First-principles data

Within r2SCAN+rVV10, C16H16Cl4N2O6U (P-1) is found to have an E_form of -0.6 eV per atom.